| Crystal | Case | Theory | Remark | ZPE-uncorrected reaction energy (electronic energies only) [eV] | Reaction free energy at 200 °C with each gas at 1 bar [eV] | Reaction free energy at 300 °C with each gas at 1 bar [eV] | Reaction free energy at 400 °C with each gas at 1 bar [eV] |
|---|---|---|---|---|---|---|---|
| reaction Ru(EtCp)2(g) + 37 O3(g) → Ru(s) + 14 CO2(g) + 37 O2(g) + 9 H2O(g) | - | rev-vdW-DF2 | this method missed its lab check, putting depositions too far uphill | -124.66 | -139.33 | -142.52 | -145.63 |
| Mo(PF3)6 (g) + 18 HCOOH (g) = Mo (s) + 18 CO2 (g) + 6 PH3 (g) + 18 HF (g) | - | optB88-vdW//rev-vdW-DF2 | this method missed its lab check, putting depositions too far uphill | 11.79 | -5.42 | -8.53 | -11.65 |
| reaction Ir(EtCp)(cod)(g) + 9/4 CH3OH(g) → Ir(s) + 15/2 C2H4(g) + 9/4 CO(g) | cod: 1,5-cyclooctadiene | rev-vdW-DF2 | this method missed its lab check, putting depositions too far uphill | 5.82 | -0.19 | -1.30 | -2.40 |
| the reaction 1/2 [RhCl(PF3)2]2(g) + 1/6 B2H6(g) → Rh(s) + 1/3 BCl3(g) + 2 PF3(g) + 1/2 H2(g) | - | optB88-vdW//rev-vdW-DF2 | this method missed its lab check, putting depositions too far uphill | 0.64 | -1.14 | -1.47 | -1.79 |